DFT results

one absorbed water molecule (undissociated or split into a hydroxyl pair) in an amorphous oxide with cation ratio In:Ga:Zn = 3:2:1, at a site beside a void where it rests at charge 0 as two hydroxyls, with O bonded to Ga at 1.96 Å, In at 2.11 Å, and O bonded to Ga at 2.01 Å, Zn at 2.15 Å, In at 2.28 Å
functional: DFT-HSE06
remark: a learned potential made the glass; not checked against measurements, and a related check on crystals missed; one site in one model
energy of the dissociated state (two OH groups) relative to the molecular state: -0.82 eV

single water molecule incorporated molecularly or as two hydroxyl groups in melt-quenched amorphous InGaZnO<sub>4</sub> (3 K/ps), mean of void-adjacent sites
functional: DFT-HSE06
remark: a learned potential made the glass; not checked against measurements, and a related check on crystals missed
energy of the dissociated state (two OH groups) relative to the molecular state: -0.47 eV

one added water molecule (whole or as two hydroxyls) in amorphous In-Ga-Zn oxide (In:Ga:Zn = 1:1:4), at a site beside a void where it rests at charge 0 as two hydroxyls, with O bonded to In at 2.12 Å, In at 2.23 Å, and O bonded to Zn at 1.97 Å, In at 2.20 Å, Zn at 2.43 Å
functional: HISS
remark: a learned potential made the glass; not checked against measurements, and a related check on crystals missed; one site in one model; includes a lasting rearrangement of the glass
energy of the dissociated state (two OH groups) relative to the molecular state: -0.77 eV

one added water molecule (whole or as two hydroxyls) in amorphous In-Ga-Zn oxide (In:Ga:Zn = 3:1:1), at a site beside a void where it rests at charge 0 as two hydroxyls, with O bonded to Zn at 2.04 Å, Zn at 2.08 Å, Zn at 2.12 Å, and O bonded to Ga at 2.10 Å, In at 2.12 Å, Zn at 2.12 Å
functional: DFT-HSE06
remark: a learned potential made the glass; not checked against measurements, and a related check on crystals missed; one site in one model
energy of the dissociated state (two OH groups) relative to the molecular state: -0.50 eV

one absorbed water molecule (undissociated or split into a hydroxyl pair) in an amorphous oxide with cation ratio In:Ga:Zn = 2:1:1, mean of void-adjacent sites
functional: HISS
remark: a learned potential made the glass; not checked against measurements, and a related check on crystals missed
energy of the dissociated state (two OH groups) relative to the molecular state: -0.60 eV

one absorbed water molecule (undissociated or split into a hydroxyl pair) in an amorphous oxide with cation ratio In:Ga:Zn = 1:1:2, at a site beside a void where it rests at charge 0 as two hydroxyls, with O bonded to Zn at 1.92 Å, Zn at 2.08 Å, In at 2.35 Å, and O bonded to Ga at 1.83 Å, Zn at 1.97 Å
functional: DFT-HSE06
remark: a learned potential made the glass; not checked against measurements, and a related check on crystals missed; one site in one model
energy of the dissociated state (two OH groups) relative to the molecular state: -0.94 eV

one added water molecule (whole or as two hydroxyls) in amorphous In-Zn oxide (In:Zn = 5:1), mean of void-adjacent sites
functional: HSE06 (relaxed in HSE06)
remark: a learned potential made the glass; not checked against measurements, and a related check on crystals missed
energy of the dissociated state (two OH groups) relative to the molecular state: -0.71 eV

one added water molecule (whole or as two hydroxyls) in amorphous In-Zn oxide (In:Zn = 1:1), at a site beside a void where it rests at charge 0 as two hydroxyls, with O bonded to Zn at 1.91 Å, Zn at 2.03 Å, In at 2.34 Å, and O bonded to Zn at 1.97 Å, In at 2.23 Å, Zn at 2.29 Å
functional: DFT-r2SCAN
remark: a learned potential made the glass; not checked against measurements, and a related check on crystals missed; one site in one model
energy of the dissociated state (two OH groups) relative to the molecular state: -0.52 eV

one added water molecule (whole or as two hydroxyls) in amorphous In-Ga oxide (In:Ga = 3:1), at a site beside a void where it rests at charge 0 as two hydroxyls, with O bonded to Ga at 2.17 Å, In at 2.21 Å, In at 2.29 Å, and O bonded to In at 2.16 Å, In at 2.19 Å, In at 2.35 Å
functional: DD-PBE0
remark: a learned potential made the glass; not checked against measurements, and a related check on crystals missed; one site in one model
energy of the dissociated state (two OH groups) relative to the molecular state: -1.47 eV

one absorbed water molecule (undissociated or split into a hydroxyl pair) in an amorphous oxide with cation ratio In:Ga:Zn = 4:1:1, at a site beside a void where it rests at charge 0 as two hydroxyls, with O bonded to In at 2.06 Å, In at 2.18 Å, and O bonded to Zn at 1.98 Å, In at 2.10 Å
functional: DFT-r2SCAN
remark: a learned potential made the glass; not checked against measurements, and a related check on crystals missed; one site in one model; includes a lasting rearrangement of the glass
energy of the dissociated state (two OH groups) relative to the molecular state: -1.10 eV

one absorbed water molecule (undissociated or split into a hydroxyl pair) in an amorphous oxide with cation ratio In:Ga:Zn = 1:3:6, at a site beside a void where it rests at charge 0 as two hydroxyls, with O bonded to Zn at 2.01 Å, Zn at 2.22 Å, In at 2.28 Å, and O bonded to Ga at 2.06 Å, In at 2.17 Å, In at 2.20 Å
functional: HISS
remark: a learned potential made the glass; not checked against measurements, and a related check on crystals missed; one site in one model
energy of the dissociated state (two OH groups) relative to the molecular state: -0.69 eV

one added water molecule (whole or as two hydroxyls) in amorphous In-Ga oxide (In:Ga = 1:1), at a site beside a void where it rests at charge 0 as two hydroxyls, with O bonded to In at 2.16 Å, In at 2.31 Å, In at 2.50 Å, and O bonded to Ga at 1.95 Å, In at 2.35 Å, In at 2.38 Å
functional: HISS
remark: a learned potential made the glass; not checked against measurements, and a related check on crystals missed; one site in one model
energy of the dissociated state (two OH groups) relative to the molecular state: -0.42 eV